Formula; Symmetry; Theory; Lowest zone-centre optic mode frequency (negative when imaginary) [cm⁻¹]
CaLaPd2As2; P-3m1; hybrid DFT (HSE06); 71.64